First-principles data

Q: What does r2SCAN+rVV10 give for a 2-atom Ti cluster on monolayer MoS2 (lowest flat-lying form)?
A: The minimum intra-cluster Ti-Ti bond length is 2.94 Å, the d<sub>min</sub> to surface S is 2.26 Å, the sum of the Bader charges of the cluster atoms is 2.11 e, the cluster net spin magnetic moment from Hirshfeld analysis is 1.0 μ_B and the adhesion energy relative to the free cluster frozen in its supported geometry (positive = bound) is 4.57 eV.

Q: What does DFT (PBEsol) give for a 2-atom Ti cluster on bare RuO2(110) (lowest form found, including any reaction with the surface) (remark: it reacts with the surface, and a lower structure may well be missing; the slab's magnetism may be an artefact)?
A: The minimum intra-cluster Ti-Ti bond length is 3.21 Å, the d<sub>min</sub> to surface O is 1.85 Å, the sum of the Bader charges of the cluster atoms is 3.71 e, the cluster net spin magnetic moment from Hirshfeld analysis is 0.0 μ_B and the adhesion energy relative to the free cluster frozen in its supported geometry (positive = bound) is 16.89 eV.

Task: estimate the r2SCAN+rVV10 result for a 3-atom Ti cluster on α-cristobalite SiO2(101) with 4.9 single silanols per nm² (lowest flat-lying form) (remark: the flat form isn't level).
Answer: minimum intra-cluster Ti-Ti bond length 2.51 Å, d<sub>min</sub> to surface O 2.02 Å, sum of the Bader charges of the cluster atoms 1.41 e, cluster net spin magnetic moment from Hirshfeld analysis 2.0 μ_B and adhesion energy relative to the free cluster frozen in its supported geometry (positive = bound) 3.40 eV

Q: What does r2SCAN+rVV10 give for a 3-atom titanium nucleus on the surface of monolayer WS<sub>2</sub> (minimum-energy surface-parallel geometry)?
A: The minimum intra-cluster Ti-Ti bond length is 2.65 Å, the d<sub>min</sub> to surface S is 2.26 Å, the sum of the Bader charges of the cluster atoms is 2.71 e, the cluster net spin magnetic moment from Hirshfeld analysis is 0.0 μ_B and the adhesion energy relative to the free cluster frozen in its supported geometry (positive = bound) is 6.11 eV.